First-principles data

compound	space group	case	theory	remark	formation energy [eV]	experiment
ordered Na0.5Li0.5Ba0.75Sr0.25H3	P-4m2, tetragonal	neutral Ba antisite on the Na site (BaNa), 40-atom cell, from the pure elements	SevenNet-0 (machine-learned potential)	-	1.3	-
Ti2P	P-62m, hexagonal	neutral Ti vacancy (VTi) (11-fold site), 27-atom cell, P-rich	PBE	-	0.6	-
ordered InAl0.5Ga0.5O3	R3, rhombohedral	neutral Ga vacancy (VGa), 40-atom cell, from the pure elements	SevenNet-0 (machine-learned potential)	-	8.0	-
δ-HfN	-	neutral N vacancy (VN), 32-atom cell, N-rich	PBEsol	doubtful: it includes the strain energy of another functional's geometry	3.5	-
TiCo2NiSi5	Imm2, orthorhombic	neutral Ti vacancy (VTi), 36-atom cell, from the pure elements	PET-OMAD-S (machine-learned potential)	-	2.7	-
graphite (C)	P63/mmc, hexagonal	neutral monovacancy (VC) (site 2 of 2), 48-atom cell, from the pure elements	r²SCAN+rVV10	doubtful: it includes the strain energy of another functional's geometry	8.3	-
ordered AlTe0.5Se0.5	R3m, rhombohedral	neutral Al self-interstitial (Al_i), 52-atom cell, from the pure elements	PET-OMat-S+D3(BJ) (machine-learned potential)	-	1.4	-
Ge	-	neutral monovacancy (VGe), 32-atom cell, from the pure elements	Tersoff (force field)	-	3.6	Ge (Fd-3m): vacancy formation energy 2 eV (from quenched-in acceptor attributed to vacancy, quenching)
zeta′-Au5Sn	-	neutral Au vacancy (VAu) (next to 10 Au and 2 Sn), 24-atom cell, Sn-rich	LDA	doubtful: it includes the strain energy of another functional's geometry	1.3	-
NaLiSc2Te4	P4/mmm	neutral Li vacancy, 32-atom cell, from the pure elements	PET-OMAD-S (machine-learned potential)	-	2.2	-
ordered W0.5Mo0.5Se2	P-3m1, trigonal	neutral Mo vacancy (VMo), 36-atom cell, from the pure elements	MACE-MPA-0+D3(BJ) (machine-learned potential)	-	3.8	-
willemite-II Si3N4	-	neutral N vacancy (VN), 28-atom cell, Si-rich	MACE-MPA-0 (machine-learned potential)	-	2.5	-